First-principles data

r²SCAN predicts that Pd2PtAl6 in P1 has an enthalpy of formation of -0.75 eV atom⁻¹.
the study of a defect (r2SCAN, against HSE06's band edges) predicts that interstitial Ar in fergusonite YNbO4 in C2/c has a defect formation energy at mid-gap under the most favorable growth conditions of 6.19 eV and an interstitial formation energy at mid-gap (elemental reference) of 6.19 eV.
r2SCAN+rVV10 gives ZnInGa2As3Te in Cmc21 an atomic volume of 25.2 A^3/atom.
r²SCAN predicts that LiAgMgZn3Al2O8 in P1 has a mass density of 4.60 g/cm³, an energy above the convex hull of competing phases of 62 meV atom⁻¹ and an E_coh of 4.73 eV atom⁻¹.
r2SCAN+rVV10 predicts that Na2SeS in P-3m1 has a mass density of 2.85 g/cm³, an energy above the convex hull of competing phases of 9 meV atom⁻¹ and an E_coh of 3.01 eV atom⁻¹.
r²SCAN predicts that the Ca3(AsO4)2 (11-1) surface in C2/c has an E_surf of 0.77 J m-2.
r²SCAN predicts that YIn3S6 in P21/m has an elastic shear modulus of 31 GPa and an E of 81 GPa.
r2SCAN+rVV10 predicts that Cu3PO4 in P-3m1 has a net magnetic moment μ of 0.00 μB per atom.
r²SCAN gives Ca2Ir3Ge5 in C2/c a mass density of 9.37 g/cm³, an E_coh of 5.14 eV atom⁻¹ and a N(EF) of 0.263 per eV per atom.
r2SCAN+rVV10 gives K7Ga9S16 in P1 an atomic volume of 24.3 A^3/atom.
r²SCAN gives RePt in P63/mmc an atomic volume of 14.8 A^3/atom.
r²SCAN gives Ti3CrC4 in Cmmm a mass density of 5.17 g/cm³, an energy above the convex hull of competing phases of 41 meV atom⁻¹, an E_coh of 6.69 eV atom⁻¹ and a N(EF) of 0.24 per eV per atom.
r²SCAN gives In2SiF6 in C2/m a fraction of the Wulff shape covered by the predominant {hkl} family of 49 %, a degree of flatness of the equilibrium particle shape of 1.93, an elongation of the Wulff polyhedron of 1.26 and a nanoparticle formation energy (size 5 nm) of -2.735 eV atom⁻¹.
r2SCAN+rVV10 gives YSF in P213 a mass density of 4.16 g/cm³, an energy above the convex hull of competing phases of 51 meV atom⁻¹ and an E_coh of 6.12 eV atom⁻¹. When YSF (hexagonal β, P63/mmc) is measured, the density is 3.93 g/cm³ (293 K, directly measured, not X-ray, direct density measurement).
HSE06 predicts that Zn3TeI4 in I-4m2 has a theoretical E_gap of 3.03 eV.
r²SCAN predicts that Ti4WMoBi2 in P4/mmm has an elastic shear modulus of 54 GPa and an E of 144 GPa.